Simulation summary

BaLaCuS2Se (#63), +3% biaxial strain in the (100) plane, other dimensions held by r2SCAN => avg. in-plane stress (+ = tension) 2.513 GPa
CoAl2 (Fm-3m) by HSE06 => V/N 14.5 A^3/atom
Ta5V3N8 (#38) by HSE06 => average DOS within approximately ±0.4 eV of the Fermi level 0.139 states/eV per atom
SrAuBi (P-6m2) by HSE06 => average DOS within approximately ±0.2 eV of the Fermi level 0.169 states/eV per atom, average Fermi velocity 4.355 10⁵ m/s
Co2Sn3 (#116), +1% biaxial strain in the (001) plane by PBEsol (remark: doubtful) => total magnetic moment per atom 0.21 μB per atom
monoclinic Nb12WO33, +0.5% biaxial strain in the (100) plane by r2SCAN => calculated VBM–CBM gap 2.47 eV
Gd2CN2O2 (#164), +1.5% biaxial strain in the (0001) plane, other dimensions held by PBEsol+SOC => total magnetic moment per atom 1.99 μB per atom
Fe2AsI (#160), at 3 GPa by rev-vdW-DF2 => average DOS within approximately ±0.2 eV of the Fermi level 0.910 states/eV per atom, average Fermi velocity 1.630 10⁵ m/s, spin polarisation near the Fermi level 47.71 %, largest atomic spin magnetic moment 1.956 μB
Sc2S2Se (#160) by PET-OMAD-S+D3(BJ) (machine-learned potential) => C44 19.98 GPa, VRH Poisson's ratio 0.234
PdAu5In2 (#25) by MACE-MPA-0 (machine-learned potential) => bulk modulus 109 GPa
CaCrBr6 (R-3) by r2SCAN => Debye temperature from elastic wave velocities 179.8 K
La2ZnIrO6 (P21/c), at 7.5 GPa by r2SCAN => V/N 12.2 A^3/atom
Hf4O (Pm-3m) by MACE-MPA-0 (machine-learned potential) => bulk modulus 142 GPa
Mg2AgAlTe4 (#121) by r2SCAN => polycrystalline shear modulus in the Voigt-Reuss-Hill approximation 15.25 GPa, modulus of elasticity (Hill average) 40.79 GPa, C11 54.77 GPa, C12 35.09 GPa, C13 35.63 GPa
RbK2P (#221) by HSE06 => calculated VBM–CBM gap 0.00 eV
AlGaN2 (#164) by PBEsol => V/N 8.8 A^3/atom